Simulation summary

At the DFT-r2SCAN level, Ca3MnGa3Ge2 (space group P-62m) shows an E_f of -0.5 eV per atom.
According to rVV10, TaPdTe2 (space group P21/c) has an E_f of -0.3 eV per atom.
According to rev-vdW-DF2, Ca2Ir3AuGe4 (space group P-4m2) has a density of states N(E) averaged over approximately E_F ± 0.4 eV of 0.555 states/eV per atom.
According to DFT-HSE06, Co3Ga2Al2(0001) surface (space group R-3m) (12.8 Å thick film) has a workfunction of 4.7 eV.
According to DFT-r2SCAN, MgGdAg (space group P-62m) (remark: not the ground state; doubtful: it relaxed to a cell whose proportions differ from the given one's by over 8%) has a compression modulus of 58 GPa.
At the DFT-PBEsol level, a neutral tellurium interstitial (Te_i) in ordered In0.75Ga0.25Te (space group Pmmm) (relative to the pure elements, supercell of 32 atoms) shows an energy of formation of 2.0 eV.
According to DFT-r2SCAN, Ru3Co2(10-10) surface (space group P-3m1) (6.8 Å thick film) has a density of states N(E) averaged over approximately E_F ± 0.2 eV of 1.109 states/eV per atom, a spin polarization around the Fermi energy of -8.76 % and a max. atomic spin moment m_s of 2.069 μB.
At the DFT-r2SCAN level, Ru5Ni3 (space group P-6m2) shows a lattice parameter along the a axis of 2.659 Å and a c-axis lattice parameter of 16.39 Å.